Simulation summary

Sn3SeTe2 (#15) (lattice parameters set to Pb3SeTe2 values) was studied in hybrid DFT (HSE06), where its calculated electronic band gap equals 0.30 eV.

ZnSnBi2 (#122) (+1.5% uniaxial deformation along [001]) was studied in HISS, where its volume per atom equals 34.3 Å^3/atom.

CaZn2P2 (#164) ((0001) plane strained biaxially by +3%) was studied in HSE06@PBE, where its calculated electronic band gap equals 1.31 eV.

Cu3AsO2Se2 (C2) was studied in MACE-MPA-0 (machine-learned potential), where its lowest optical-branch frequency at the BZ center (negative for an imaginary mode) equals 54.70 cm⁻¹.

Within DFT (PBEsol), LaIrGe2Si (#107) is found to have a c33 of 189.9 GPa, a c44 of 60.23 GPa, a Drude ħω_p (rms average over x, y and z) of 4.057 eV, an ω_p (basal plane) of 3.896 eV, an unscreened plasma frequency along c of 4.361 eV and a product of resistivity and electron mean free path, averaged over directions of 19.01 10⁻¹⁶ Ω m².

Sn3Ge3S3TeSe2 (#8) was studied in DFT (r2SCAN), where its average distance d_avg from Te to the 3 nearest atoms equals 2.852 angstrom and its average distance d_avg from Se to the 3 nearest atoms equals 2.630 angstrom.

MgHg2Zn3Te6 (#156) (-2.4% uniaxial deformation along [0001]) was studied in DD-RSH-CAM, where its calculated electronic band gap equals 1.45 eV.

BaCF (#12) was studied in DFT (r2SCAN) (remark: without LO-TO splitting), where its highest optical phonon frequency at Γ equals 1904 cm⁻¹.